Task: estimate the PBEsol result for Al substituting for Hf in a Mo(110)/monoclinic HfO2(010)/Mo(110) stack (mixed Mo/O site (1 Mo, 5 O), 2.9 Å from the electrode's outermost plane at interface 1, 9.4×10¹³ cm⁻²) (remark: one site in one model; includes another atom's leaving its site; only its sign was checked against measurements).
Answer: electron injection barrier shift (positive = EWF increase) -0.03 eV

Q: What does r2SCAN give for F on N's site in a stack of monoclinic ZrO2(010) between TiN(001) electrodes with 5.5 more O per nm² (in the electrode's outer plane at interface 1, at a site bonded to 5 Ti, 9.2×10¹³ per cm²) (remark: one site in one model; only its sign was checked against measurements)?
A: The electron injection barrier shift (positive = EWF increase) is -0.04 eV.

Task: estimate the HSE06 result for an orthorhombic Hf0.5Zr0.5O2 MIM capacitor with (111)-oriented TiN electrodes, 5.6 added O atoms per nm² and one Ti replaced by La (electrode surface layer at interface 1, local coordination 3×N + 3×O, areal concentration 6.3×10¹³ cm⁻²) (remark: one site in one model; run without spin; only its sign was checked against measurements).
Answer: electron injection barrier shift (positive = EWF increase) 0.16 eV

Task: estimate the PBEsol result for C interstitial in an electrode/dielectric/electrode stack of (010)-oriented monoclinic HfO2 between TiN(001) (2.1 Å from the outermost atomic plane of the electrode at interface 1, 9.4×10¹³ cm⁻²) (remark: one site in one model; the defect moves or rebonds away from this site; includes another atom's leaving its site; includes a wider rearrangement of the stack; only its sign was checked against measurements).
Answer: electron injection barrier shift (positive = EWF increase) 0.82 eV

Q: What does LAK give for Al_Ti in an amorphous-HfO2 stack with Ti3AlC(001) electrodes on both sides (on a site coordinated to 4 Al + 1 C + 1 O in the electrode plane adjoining interface 1, at an areal concentration of 7.2×10¹³ cm⁻²) (remark: one site in one model; the oxide holds a little charge at the Fermi level; only its sign was checked against measurements)?
A: The electron injection barrier shift (positive = EWF increase) is -0.02 eV.

Q: What does LAK give for H on O's site in a stack of amorphous Al2O3 between Mo(110) electrodes (0.9 Å from the electrode's outer plane at interface 1, at a site bonded to 1 Al + 3 Mo, 8.9×10¹³ per cm²) (remark: one site in one model; the defect moves or rebonds away from this site; includes a wider rearrangement of the stack; another form of the defect shifts it differently; only its sign was checked against measurements)?
A: The electron injection barrier shift (positive = EWF increase) is -0.11 eV.

Task: estimate the LAK result for Si on Hf's site in a stack of monoclinic HfO2(010) between W(110) electrodes (2.8 Å from the electrode's outer plane at interface 1, at a site bonded to 5 O, 9.4×10¹³ per cm²) (remark: one site in one model; includes another atom's leaving its site; only its sign was checked against measurements).
Answer: electron injection barrier shift (positive = EWF increase) 0.00 eV

Task: estimate the PBEsol result for the Al_Ta substitutional defect in the TaN(001)/m-HfO2(001)/TaN(001) heterostructure (electrode surface layer at interface 1, local coordination 4×N + 1×O, areal concentration 7.5×10¹³ cm⁻²) (remark: one site in one model; includes a wider rearrangement of the stack; another form of the defect shifts it differently; only its sign was checked against measurements).
Answer: electron injection barrier shift (positive = EWF increase) -0.10 eV

Task: estimate the r2SCAN result for La substituting for Si in a stack of amorphous SiO2 sandwiched between Mo(110) electrodes, with 1.8 nm⁻² of excess O (4-fold O-coordinated site in a-SiO2, 3.9 Å from the electrode's outermost plane at interface 1, 8.9×10¹³ cm⁻²) (remark: one site in one model; the defect moves or rebonds away from this site; includes a wider rearrangement of the stack; only its sign was checked against measurements).
Answer: electron injection barrier shift (positive = EWF increase) 0.52 eV

Q: What does LAK give for Al on Ti's site in a stack of amorphous HfO2 and amorphous SiO2 between TiN(001) electrodes with 1.7 more O per nm² (in the electrode's outer plane at interface 1 (with the amorphous HfO2), at a site bonded to 5 N + 1 O, 8.6×10¹³ per cm²) (remark: one site in one model; only its sign was checked against measurements)?
A: The electron injection barrier shift (positive = EWF increase) is -0.04 eV.

Q: What does LAK give for interstitial-type O defect in an electrode/dielectric/electrode stack of TiN(001) and amorphous SiO2 with 1.7 more O per square nanometre (1.8 Å from the outermost atomic plane of the electrode at interface 2, 8.6×10¹³ cm⁻²) (remark: one site in one model; only its sign was checked against measurements)?
A: The electron injection barrier shift (positive = EWF increase) is 0.14 eV.

Q: What does PBEsol give for Y substituting for Si in a stack of amorphous SiO2 sandwiched between Ru(0001) electrodes, with 1.1 nm⁻² of excess O (2.6 Å from the electrode's outer plane at interface 1, at a site bonded to 4 O, 10.5×10¹³ per cm²) (remark: one site in one model; another form of the defect shifts it differently; only its sign was checked against measurements)?
A: The electron injection barrier shift (positive = EWF increase) is 0.61 eV.

Q: What does LAK give for O_N in an amorphous-Al2O3 stack between TiN(001) electrodes carrying 5.2×10¹⁴ additional O per cm² (in the interfacial atomic layer of the electrode at interface 1, 5 Ti nearest neighbours, areal density 8.6×10¹³ cm⁻²) (remark: one site in one model; only its sign was checked against measurements)?
A: The electron injection barrier shift (positive = EWF increase) is -0.07 eV.

Task: estimate the LAK result for N interstitial in an Ru(0001)/amorphous Al2O3/Ru(0001) stack (1.1 Å from the outermost atomic plane of the electrode at interface 1, 10.5×10¹³ cm⁻²) (remark: one site in one model; only its sign was checked against measurements).
Answer: electron injection barrier shift (positive = EWF increase) -0.02 eV

Q: What does PBEsol give for Al on Pt's site in a stack of monoclinic HfO2(010) between Pt(111) electrodes (electrode surface layer at interface 1, local coordination 1×O + 9×Pt, areal concentration 9.4×10¹³ cm⁻²) (remark: one site in one model; only its sign was checked against measurements)?
A: The electron injection barrier shift (positive = EWF increase) is -0.02 eV.